Calculated properties

formula	symmetry	case	functional	remark	result	expt.
GeHfO4	#4	-	SevenNet-0 (machine-learned potential)	-	shear modulus (Hill average) 18.34 GPa; Young's modulus (Hill average) 51.88 GPa; Poisson's ratio (Hill average) 0.415; longitudinal speed of sound in a polycrystal 6.077 km/s; transverse speed of sound in a polycrystal 2.321 km/s; elastic Debye temperature 265.9 K	-
ordered In0.75Sc0.25N	#160	-	CHGNet 0.3.0 (machine-learned potential)	-	shear modulus (Hill average) 24.36 GPa; Young's modulus (Hill average) 67.90 GPa; elastic constant C11 150.9 GPa; elastic constant C12 93.56 GPa; elastic constant C13 79.66 GPa; elastic constant C33 149.1 GPa	-
InGa3S4	P3m1	-	PET-MAD-S 1.6+D3(BJ) (machine-learned potential)	-	shear modulus (Hill average) 21.42 GPa; Young's modulus (Hill average) 54.01 GPa; elastic constant C11 108.5 GPa; elastic constant C12 35.67 GPa; elastic constant C13 12.81 GPa; elastic constant C33 43.01 GPa	-
SnIn3Au2	#166	R-3m order with 50% unlike pairs	PET-OMAD-S (machine-learned potential)	-	shear modulus (Hill average) 12.40 GPa; Young's modulus (Hill average) 35.06 GPa; highest zone-centre vibration of the computed cell 133.8 cm⁻¹; energy relative to the R3m order -0.877 meV/atom; Poisson's ratio (Hill average) 0.413; longitudinal speed of sound in a polycrystal 2.893 km/s	-
InGa2Sb3	Imm2	-	PET-OMAD-S (machine-learned potential)	-	shear modulus (Hill average) 22.60 GPa; Young's modulus (Hill average) 58.14 GPa; Poisson's ratio (Hill average) 0.286; Vickers hardness (empirical estimate) 3.412 GPa; longitudinal speed of sound in a polycrystal 3.661 km/s; transverse speed of sound in a polycrystal 2.003 km/s	-
ordered Ta0.5Nb0.5N	#25	-	MACE-MPA-0 (machine-learned potential)	-	shear modulus (Hill average) 174.5 GPa; Young's modulus (Hill average) 458.5 GPa; Poisson's ratio (Hill average) 0.314; longitudinal speed of sound in a polycrystal 7.477 km/s; transverse speed of sound in a polycrystal 3.897 km/s; elastic Debye temperature 585.4 K	-
ordered Sb2Se0.5Te2.5	#1	-	PBE+D3(BJ)	doubtful: it relaxed to a cell whose proportions differ from the given one's by over 8%	shear modulus (Hill average) 25.20 GPa; Young's modulus (Hill average) 62.41 GPa; Poisson's ratio (Hill average) 0.238; longitudinal speed of sound in a polycrystal 3.349 km/s; transverse speed of sound in a polycrystal 1.964 km/s; elastic Debye temperature 207.2 K	-
GaCuAg	#160	-	PET-OMAD-S (machine-learned potential)	-	shear modulus (Hill average) 35.27 GPa; Young's modulus (Hill average) 95.52 GPa; elastic constant C11 149.4 GPa; elastic constant C12 86.61 GPa; elastic constant C13 84.44 GPa; elastic constant C33 174.5 GPa	-
Nb4Ta4As3P5	#6	-	PET-MAD-S 1.6 (machine-learned potential)	-	shear modulus (Hill average) 99.17 GPa; Young's modulus (Hill average) 248.3 GPa	-
CdCaAsCl	#187	-	MACE-MPA-0 (machine-learned potential)	-	shear modulus (Hill average) 12.88 GPa; Young's modulus (Hill average) 35.15 GPa; elastic constant C11 64.87 GPa; elastic constant C12 50.09 GPa; elastic constant C13 14.31 GPa; elastic constant C33 101.6 GPa	-
AlGa3In2Sb6	#156	-	PET-MAD-S 1.6 (machine-learned potential)	-	shear modulus (Hill average) 24.56 GPa; Young's modulus (Hill average) 62.50 GPa; elastic constant C11 81.83 GPa; elastic constant C12 28.51 GPa; elastic constant C13 24.84 GPa; elastic constant C33 92.06 GPa	-
alpha-PbO2-type ZnF2	-	-	CHGNet 0.3.0 (machine-learned potential)	-	shear modulus (Hill average) 25.17 GPa; Young's modulus (Hill average) 69.26 GPa; Poisson's ratio (Hill average) 0.376; longitudinal speed of sound in a polycrystal 5.157 km/s; transverse speed of sound in a polycrystal 2.302 km/s; elastic Debye temperature 337.3 K	ZnF2 (rutile, P42/mnm): shear modulus = 39.37 GPa (296 K, Hill average from single-crystal elastic constants, ultrasonic pulse), Poisson's ratio = 0.341 (298 K, Hill average of single-crystal constants, ultrasonic pulse), longitudinal speed of sound = 5.643 km/s (296 K, isotropic Hill average from single-crystal elastic constants, ultrasonic pulse), transverse speed of sound = 2.82 km/s (296 K, isotropic Hill average from single-crystal elastic constants, ultrasonic pulse), Debye temperature = 294 K (from Moessbauer effect, Zn-67 Moessbauer)
In3AuPAs3	#38	-	SevenNet-l3i5 (machine-learned potential)	-	shear modulus (Hill average) 19.68 GPa; Young's modulus (Hill average) 52.16 GPa; Poisson's ratio (Hill average) 0.325; longitudinal speed of sound in a polycrystal 3.562 km/s; transverse speed of sound in a polycrystal 1.813 km/s; elastic Debye temperature 200.1 K	-
AlZn2Hf	#123	-	PET-OMat-S (machine-learned potential)	-	shear modulus (Hill average) 58.52 GPa; Young's modulus (Hill average) 147.4 GPa; elastic constant C11 162.4 GPa; elastic constant C12 80.21 GPa; elastic constant C13 68.45 GPa; elastic constant C33 160.6 GPa	-
HfZn2Ga	P4/mmm	-	PET-OMat-S (machine-learned potential)	-	shear modulus (Hill average) 55.38 GPa; Young's modulus (Hill average) 140.8 GPa; elastic constant C11 161.7 GPa; elastic constant C12 85.47 GPa; elastic constant C13 68.84 GPa; elastic constant C33 154.0 GPa	-
CdZnSn2O6	R3	-	MACE-MPA-0 (machine-learned potential)	-	shear modulus (Hill average) 35.54 GPa; Young's modulus (Hill average) 97.64 GPa; elastic constant C11 248.1 GPa; elastic constant C12 124.5 GPa; elastic constant C13 74.85 GPa; elastic constant C33 162.0 GPa	-
wurtzite CdO	P63mc	-	DFT-PBEsol	-	shear modulus (Hill average) 16.25 GPa; Young's modulus (Hill average) 46.30 GPa; elastic constant C11 136.7 GPa; elastic constant C12 104.9 GPa; elastic constant C13 90.58 GPa; elastic constant C33 103.6 GPa	-
LiBiPb2O6	R3	-	MACE-MPA-0 (machine-learned potential)	-	shear modulus (Hill average) 37.63 GPa; Young's modulus (Hill average) 96.71 GPa; elastic constant C11 136.4 GPa; elastic constant C12 62.49 GPa; elastic constant C13 41.88 GPa; elastic constant C33 116.0 GPa	-
ordered Si0.375Ge0.625	#215	-	DFT-PBEsol	-	shear modulus (Hill average) 54.28 GPa; Young's modulus (Hill average) 132.3 GPa; elastic constant C11 132.3 GPa; elastic constant C12 51.60 GPa; elastic constant C44 66.20 GPa	-
GeZn2O3	#5	-	MACE-MPA-0 (machine-learned potential)	-	shear modulus (Hill average) 33.75 GPa; Young's modulus (Hill average) 91.21 GPa; Poisson's ratio (Hill average) 0.351; longitudinal speed of sound in a polycrystal 5.222 km/s; transverse speed of sound in a polycrystal 2.500 km/s; elastic Debye temperature 357.0 K	-
ordered Si0.5Ge0.5	#156	-	Tersoff (force field)	-	shear modulus (Hill average) 55.53 GPa; Young's modulus (Hill average) 137.1 GPa; elastic constant C11 165.4 GPa; elastic constant C12 53.46 GPa; elastic constant C13 40.42 GPa; elastic constant C33 176.0 GPa	-
NiCoC2O6	#148	-	PET-OMat-S (machine-learned potential)	-	shear modulus (Hill average) 67.30 GPa; Young's modulus (Hill average) 170.5 GPa; elastic constant C11 270.6 GPa; elastic constant C12 87.01 GPa; elastic constant C13 66.21 GPa; elastic constant C33 159.9 GPa	-
In3Na	#221	-	DFT-PBEsol	-	shear modulus (Hill average) 14.51 GPa; Young's modulus (Hill average) 38.39 GPa; elastic constant C11 52.51 GPa; elastic constant C12 27.86 GPa; elastic constant C44 16.19 GPa; Poisson's ratio (Hill average) 0.323	-
Nb2YLaO8	#5	-	DFT-PBE	-	shear modulus (Hill average) 33.08 GPa; Young's modulus (Hill average) 89.44 GPa	-